AgIn5S4Se4 [P-42m, #111] / EV93 / me*: 0.21 m₀